Simulation summary

We ran r2SCAN on Hf segregated at the Σ5 (310)[001] symmetric tilt grain boundary in bcc Mo (substituting for Mo 2.1 Å from the boundary plane, one solute atom per 0.78 nm²) (remark: this method missed its lab check) and found that its impurity segregation energy with respect to the substitutional position in bulk Mo (negative = attractive) is 0.11 eV.